When a neutral vacant O site in rock salt MnO [No. 225] (O-rich) is calculated with r²SCAN+U, the defect formation energy is 5.29 eV.

We ran r²SCAN on the Sc-Hf-Co compound ScHfCo₂ [No. 225] and found that its average surface energy of the equilibrium crystal shape is 2.20 J m⁻², its flatness of the minimum-surface-energy crystal shape is 1, its elongation of the Wulff shape is 1, its Wulff shape sphericity Ψ is 0.95 and its energy of formation for a particle 5 nanometres in size is -0.110 eV/atom.

Experimentally, Cs2Sn2O3 (orthorhombic, Pnma) has a density of 4.84 g/cm³. We ran r²SCAN+rVV10 on cesium tin oxide (Cs₂Sn₂O₃) [No. 31] and found that its ρ is 4.94 g/cm^3, its signed distance to the hull of all other phases (positive above) is 15 meV/atom and its E_coh is 4.05 eV/atom.

We ran HSE on RbCuH2 [P4/mmm] and found that its computed lowest direct bandgap is 2.99 eV.

When palladium oxide (PdO₂) [No. 164] is calculated with rev-vdW-DF2, the magnetization M is 0.00 μB/atom.

We ran our DFT code (PBEsol) on Si: the Si(001) surface with 1 Br, 1 P and 1 Si added, structure 0080bb and found that its net change in energy since the start is -0.19 eV.

We ran VASP (PBEsol with hybrid band edges) on phosphorus-doped GaSe with a dopant concentration of 10^20.5 cm⁻³, annealed at 500 °C after growth at 850 °C, an anion share of 1 and a hydrogen partial pressure of 10^0 bar and found that its log10 p (cm^-3) is 18.93, its base-10 logarithm of the compensating charge per cubic centimeter is 18.38 and its μ − μ_sat is 0.557 eV.

We ran PET-MAD on the (10-10) surface of LaNi4Cu [P-6m2] and found that its transition-state energy ETS for dissociative adsorption of N₂ (ML force field for both relaxation and energies) is 0.33 eV, its non-dissociative N₂ adsorption energy for structures optimised and evaluated with a machine-learning interatomic potential is -1.67 eV and its co-adsorption energy of neighbouring N₂ fragments from a machine-learning interatomic potential at its own optimised geometries is -0.94 eV.

When Ni₃Ge alloyed with 3.2% Cu occupying Ge sites is calculated with GGA-PBE, the APB energy on the cross-slip plane is 346 mJ/m², the relative lattice constant change Δa/a due to the solute is -0.0990 % and the ΔE for site exchange is 0.54 eV.

When selenium-doped CuI with a dopant concentration of 10^15 cm⁻³, grown at 290 °C and anion share 0.85 is calculated with VASP (PBEsol with hybrid band edges), the log10 p (cm^-3) is 19.10 and the base-10 logarithm of the compensating charge per cubic centimeter is 17.45.

When the La-Pr-Al compound LaPrAl₄ [No. 216] is calculated with r²SCAN, the ΔEf is -0.54 eV/atom.

When a (01-18) slab of indium zirconium telluride (InZrTe₂) [No. 160] is calculated with r²SCAN+rVV10 (remark: perhaps lowered by a distortion), the surface energy is 0.43 J m⁻².